Computed values

Crystal  Symmetry  Case  Theory  Magnetic moment per atom [Bohr magnetons per atom]
HfO$_{4}$V  P2$_{1}$, No. 4  magnetic moments reversed on every other (010) plane  HSE06  0.0
Rb2MnF6  Fm-3m  -  rVV10+U  0.3